Simulation summary

When substitutional S on the P site complexed with a vacancy on the In sublattice in ZB InP (charge 0, spin 1, about Cs symmetry, nucleus: P with 3 In at 2.55 to 2.56 Å, with the most spin, mean of 2 alike) is calculated with DD-PBE0 on HSE06 geometries (remark: the ground state is unsure; the isotropic part lacks core polarization), the isotropic ³¹P hyperfine coupling a is 102 MHz and the axial ³¹P hyperfine coupling b (A∥ = a + 2b) is 111 MHz.